Computed values

| crystal | space group | case | theory | remark | result |
|---|---|---|---|---|---|
| a shorted capacitor of wurtzite Ga0.67Sc0.33N (0001) between Mo(110) electrodes | - | 8 cation planes thick, ordered alloy with zigzag chains of the rarer cation, bcc Mo strained to fit the film, single domain, planes counted from the interface that the polarization points away from | r²SCAN+rVV10 | not checked against measurements; the electrode is strained by up to 5.2%; an interface reacted | mean cation Bader charge in cation plane 1 1.40 e; mean cation Bader charge in cation plane 2 1.69 e; mean cation Bader charge in cation plane 3 1.70 e; mean cation Bader charge in cation plane 4 1.70 e; mean cation Bader charge in cation plane 5 1.70 e; mean cation Bader charge in cation plane 6 1.69 e |
| monoclinic hafnia | - | (In(Hf)–Cu(i)) defect complex, charge +2, atom: O with 1 Cu at 1.82 Å, 2 Hf at 2.15 to 2.22 Å and 1 In at 2.27 Å, 1.8 Å from the defect | r2SCAN | - | Bader charge of O (ground state) -1.14 e; change in the Bader charge of O (from the perfect crystal) 0.16 e |
| quartz (silica) | P3221 | (C(O)–Li(i)) defect complex, charge 0, spin 1/2, about C1 symmetry, nucleus: O with 2 Si at 1.61 to 1.62 Å, 2.8 Å from the atom with the most spin | PBEsol on HSE06 geometries | - | isotropic ¹⁷O hyperfine coupling a -2.04 MHz; axial ¹⁷O hyperfine coupling b (A∥ = a + 2b) -5.87 MHz; quadrupole coupling eQVzz/h of ¹⁷O -4.90 MHz; net spin on the atom (in its Voronoi cell) 0.034 electrons |
| aluminum nitride | - | (Zn(Al)–V(N)) defect complex, total spin moment of 1 μB in the +1 charge state and 0 μB in the 0 charge state | HISS | such values missed their lab check | emission width at 0 K (electron capture at charge +1) 0.55 eV; emission width at 0 K (hole capture at charge 0) 0.53 eV |
| SiH3SiHSiH3 adsorbed on Ni/Si-terminated NiSi(111) precovered with 0.6 iPr-dad per nm² | - | 1.54 nm² cell, iPr-dad: 1,4-diisopropyl-1,4-diazabutadiene | optB88-vdW//rev-vdW-DF2 | the same calculation in rev-vdW-DF2 missed its lab check on clean surfaces | formation energy (against SiH4(g) and H2(g)) -1.28 eV |
| slab model of the orthorhombic Pca21 ZrO2 (001) surface (free-standing, 6 cation layers) | - | P ∥ c, 1×2 supercell of area 53 Å², 2 OH⁻/H⁺ adsorbate pairs on the +/− polar faces, 2 Gd on Zr sites plus 1 V_O, dopants in the first cation layer at the + face | r²SCAN+rVV10 | not checked against measurements; includes a lasting rearrangement of the host; sensitive to the arrangement of H; the k-mesh can miss a band edge; 4f levels left out | ionisation energy (polarization's positive face) 6.54 eV; ionisation energy (polarization's negative face) 5.53 eV; electron affinity (polarization's positive face) 2.72 eV; electron affinity (polarization's negative face) 1.70 eV; calculated band gap (counting any surface states) 3.83 eV |
| bare Si(001)-2×1 | - | band of the antisymmetric Si-Cl stretch of Cl bonded to Si (2 modes per cell) at the reacting site after the step SiHCl3(g) → SiCl3* + H* (at the two atoms of one dimer (bare Si and bare Ge)), A_cell = 2.4 nm² | PBEsol | the product may have lower forms | harmonic wavenumber (intensity-weighted mean) 558 cm-1 |
| Al8SbAs7 | F-43m | Br on As's site, an ordered alloy, on the 24g site with 4 Al neighbours at a mean 2.47 Å | DD-RSH-CAM | - | distance from the Br atom to its nearest neighbour, Al (charge +2) 2.70 Å; displacement of the Br atom from the lattice site (charge +2) 0.04 Å; distance from the Br atom to its nearest neighbour, Al (charge 0) 2.50 Å; displacement of the Br atom from the lattice site (charge 0) 0.88 Å |
| single Ru adatom at a type-A step edge (square microfacet) of Pd(111) | - | - | transition-state theory on r²SCAN+rVV10 with PBEsol's prefactor | this method missed its lab check on barriers; the adatom is metastable, as it's lower once it enters or rearranges the surface; the slab's magnetism may be an artefact; the prefactor is assumed, and may be tenfold off; only a scale, as the barrier is under 3 kT | rate per path of descending the step by exchange (25 °C) 1.7e+12 s⁻¹; rate per path of descending the step by exchange (100 °C) 1.8e+12 s⁻¹; rate per path of descending the step by exchange (250 °C) 2e+12 s⁻¹; rate per path of descending the step by exchange (400 °C) 2.1e+12 s⁻¹ |
| a free-standing (101) film of 6 cation layers cut from anatase (I41/amd) TiO2 | - | 2×1 cell, bare, doped with 1 Al for Ti and 1 interstitial H per 39 Å² cell, dopants in the second cation layer | PBEsol on r²SCAN+rVV10 geometries | not checked against measurements | solution energy (taking up corundum and H2O and giving off rutile TiO2) 0.055 eV per Al; change on doping in the vacuum-level step (face near the dopants minus far face) -0.10 eV |
| amorphous La2Si2O7 | - | reaction Si-O + CH3OH → Si-OCH3 + H-O of one molecule with one Si-O bond, at one 1.63 Å bond picked for a low transition state and for a low product, with the attacked Si bonded to 4 O, and the leaving O to 1 Si and 2 La at angles of 100° and 130° to the bond | rev-vdW-DF2 on r²SCAN+rVV10 geometries | barely checked against measurements; a learned potential made the glass; other bonds change too; probably about 0.2 eV too low, to judge by coupled cluster on molecules; the search is unsure in glasses with a metal; the highest of 2 saddles; includes a lasting rearrangement of the glass | transition-state energy (relative to the free gas and the empty glass) 0.15 eV |
| hafnon (hafnium silicate) | - | (Al(Si)–La(Hf)) defect complex, charge -1, spin 1/2, about C1 symmetry, nucleus: O with 1 Si at 1.64 Å and 2 Hf at 2.14 to 2.28 Å, 2.37 Å from the atom with the most spin | HSE06 | - | net p spin on the atom (in its PAW sphere) 0.134 electrons |
| bare (10-10) surface of GaN | - | band of the Ga-N stretch of N bonded to three Ga and Hf (mixed with the antisymmetric Hf-N stretch of N bonded to three Ga and Hf; symmetric Ga-N stretch of N bonded to three Ga and Hf; the lower in wavenumber of 2 such; one mode per cell) at the reacting site after the step HfCl4 → HfCl3* + Cl*, A_cell = 1.0 nm² | PBEsol | the product may have lower forms | harmonic wavenumber 436 cm-1 |
| titanium | P63/mmc | Li impurity | r2SCAN | this method missed its lab check; this route is in doubt | equilibrium activation energy of diffusion as an interstitial, from its most stable site 1.99 eV |
| reactant-side complex (gas-phase ligand exchange, TiH2I2 + BH3 → TiH3I + BH2I) | - | multiplicity = 1 | PW6B95-D3(BJ)//ωB97X-D3(BJ) | not checked against measurements | enthalpy at 298 K relative to the separated reactants -241.7 kJ/mol |
| amorphous phase of TiSi2O6 | - | one Xe atom, at one cell's bottleneck, in a ring of 3 Ti, 6 Si and 9 O atoms, centred 1.66 Å from the nearest atom of the undisturbed glass, closest contact Xe to Ti 2.81 Å, at the transition state | r²SCAN+rVV10 | a learned potential made the glass | Bader charge of Xe 0.10 e; largest displacement of an atom of the glass 1.58 Å; strain energy of the glass 1.77 eV |